Calculated properties

1. amorphous Ga-Zn oxide (Ga:Zn = 5:1), O atom (bonded to 3 Ga; 2.94 Å from the defect) at an O vacancy holding one H (charge +1; as H on metal; the missing O was bonded to 2 Ga and 1 Zn; nearest metals Ga at 1.8 Å, Ga at 2.2 Å, Zn at 2.4 Å, Ga at 2.9 Å and Ga at 3.1 Å): HSE06 on r2SCAN geometries (remark: such values missed their lab check; a learned potential made the glass) ¹⁷O QCC (C_Q) 6.16 MHz
2. hydroxylated monoclinic HfO2(-111) surface (2.3 terminal OH/nm², 2.3 bridging OH/nm²), Hf atom (bonded to 4 N, and to O of the surface) of intact adsorbed Hf(NEt2)4, adsorbed at a surface density of 0.57 × 10¹⁴ per cm²: r2SCAN ΔSCF on r2SCAN+rVV10 geometries (remark: its lab check passed, but had no case like this; its calibration, in a metal, may not carry over; at best metastable, as a reacted form is lower; less sure for a transition metal in a compound) Hf 4f7/2 BE (vs. E_vac of the adsorbate-free surface, one-point calibration to experiment) 19.90 eV
3. hexagonal Ti2AlN (space group P63/mmc, No. 194), migration of the Fe interstitial: PBEsol on r2SCAN geometries (remark: not checked against measurements) migration barrier within the (001) plane 0.40 eV, upper-bound activation energy for migration in three dimensions 4.78 eV, formation energy of the highest transition state for Fe migration, referenced to bulk Fe 2.32 eV
4. gaseous SiCl2(NCO), name: dichloro(isocyanato)silicon: binary-encounter-Bethe (BEB) theory on G0W0 levels//ωB97X-D3(BJ) (remark: not checked against measurements) total electron-impact ionization cross section at 70 eV 13.8 Å², total electron-impact ionization cross section at 100 eV 13.5 Å², total electron-impact ionization cross section at 200 eV 10.7 Å², total electron-impact ionization cross section at 500 eV 6.30 Å², total electron-impact ionization cross section at 1000 eV 3.82 Å²